{"formula": "hexagonal MoTa3N4", "sg": "P-6m2", "xc": "PBE", "magnetic moment per atom [μ_B/atom]": 0.0}
{"formula": "rhombohedral Zr8H9", "sg": "R32", "xc": "PBEsol", "atomic volume [A^3/atom]": 12}
{"formula": "monoclinic CoKSi2O6", "sg": "C2/c", "case": "no spin", "xc": "r2SCAN", "calculated energy band gap [eV]": 1.5}
{"formula": "monoclinic AlPd2NaO6", "sg": "C2/m", "xc": "r2SCAN+rVV10", "bulk modulus B [GPa]": 71}
{"formula": "orthorhombic NiScAs", "sg": "Pnma", "xc": "PBE", "formation enthalpy [eV per atom]": -1.0}
{"formula": "rhombohedral NbZrN3", "sg": "R-3", "xc": "r2SCAN", "magnetic moment per atom [μ_B/atom]": 0.0}
{"formula": "tetragonal OsRbCl6", "sg": "P4/nmm", "xc": "r2SCAN+rVV10", "atomic volume [A^3/atom]": 29}
{"formula": "trigonal Zn2Pt2Ca3P4", "sg": "P-3m1", "xc": "r2SCAN", "density [g/cm^3]": 5.90, "decomposition energy (negative if stable) [meV per atom]": 23, "E_coh [eV per atom]": 4.17, "DOS at the Fermi level [per eV per atom]": 0.23}
{"formula": "orthorhombic Pt3Pu2Si5", "sg": "Ibam", "xc": "r2SCAN", "formation enthalpy [eV per atom]": -0.9}
{"formula": "NiAs-type VS", "sg": "P63/mmc", "case": "no spin", "xc": "r2SCAN", "formation enthalpy [eV per atom]": -1.0, "experiment": "VS (B8, P63/mmc): formation enthalpy -188 kJ/mol (298 K)"}
{"formula": "trigonal Tm2TeS2", "sg": "P-3m1", "xc": "r2SCAN", "density [g/cm^3]": 6.90, "decomposition energy (negative if stable) [meV per atom]": 49}
{"formula": "O3-NaTiO2", "sg": "R-3m", "xc": "r2SCAN", "formation enthalpy [eV per atom]": -2.7}